We ran LAK on r2SCAN geometries on a Zn atom (bonded to 4 O; 1.81 Å from the defect) at an O vacancy (charge +2; the missing O was bonded to 2 Ga and 2 Zn; nearest metals Zn at 1.8 Å, Zn at 2.5 Å, Ga at 2.5 Å, Ga at 2.6 Å and Zn at 3.5 Å) in a-InGaZnO$_4$ (low density, 5.24 g/cc) (remark: such values missed their lab check; a learned potential made the glass; includes a lasting rearrangement of the glass) and found that its C_Q(⁶⁷Zn) is 23.4 MHz.

We ran r2SCAN on a Zn atom (neighbours O at 1.92, 1.98, 2.15, 2.22 and 2.30 Å; nearest metal Ga at 2.80 Å; 3.67 Å from the defect) at interstitial H (charge +1; as a hydroxyl; nearest metals Zn at 2.4 Å, Ga at 2.4 Å, Ga at 2.5 Å, Ga at 2.5 Å and Zn at 2.6 Å) in amorphous In-Ga-Zn oxide (In:Ga:Zn = 1:3:6) (remark: such values missed their lab check; a learned potential made the glass; includes a lasting rearrangement of the glass) and found that its C_Q(⁶⁷Zn) is 17.3 MHz and its quadrupole asymmetry parameter η is 0.58.

We ran LAK on r2SCAN geometries on a Zn atom (bonded to 4 O at 1.85 to 2.06 Å) in amorphous phase of In-Ga-Zn-O with 1:1:2 cation stoichiometry (defect-free, quenched sample 2) (remark: such values missed their lab check; a learned potential made the glass; the sign means little, as η is near 1) and found that its C_Q(⁶⁷Zn) is -23.9 MHz.

We ran r2SCAN on a Zn atom (bonded to 5 O; 3.66 Å from the defect) at interstitial H (charge -1; as H on metal; nearest metals Zn at 1.6 Å, Zn at 1.8 Å, In at 2.2 Å, Zn at 2.6 Å and Zn at 3.4 Å) in amorphous In-Zn oxide (In:Zn = 1:3) (remark: such values missed their lab check; a learned potential made the glass; usually not the lowest form at this charge; includes a lasting rearrangement of the glass) and found that its C_Q(⁶⁷Zn) is -8.6 MHz and its quadrupole asymmetry parameter η is 0.47.

When a Zn atom (bonded to 4 O at 1.91 to 2.01 Å) in amorphous Ga-Zn-O with Ga:Zn = 1:5 (defect-free, quenched sample 2) is calculated with r2SCAN (remark: such values missed their lab check; a learned potential made the glass), the C_Q(⁶⁷Zn) is 14.0 MHz and the quadrupole asymmetry parameter η is 0.49.

We ran LAK on r2SCAN geometries on a Zn atom (bonded to 5 O; 2.46 Å from the defect) at interstitial H (charge -1; as a hydroxyl; nearest metals Zn at 2.5 Å, Ga at 2.5 Å, In at 2.7 Å, Ga at 2.8 Å and Ga at 2.8 Å) in amorphous phase of In-Ga-Zn-O with 2:2:1 cation stoichiometry (remark: such values missed their lab check; a learned potential made the glass; metals trap two of the electrons, and in HSE06 such forms are almost never as stable as charge +1) and found that its C_Q(⁶⁷Zn) is 15.9 MHz.